When a substrate-free layer, 1.18 nm thick, parallel to the (111) plane of molybdenum (Im-3m) (13 atomic layers, with 5.8 N atoms/nm² adsorbed in an ordered layer on the top face) is calculated with r²SCAN, the height of N above the film's highest atom is 0.24 Å and the shortest distance from adsorbed N to Mo is 1.96 Å.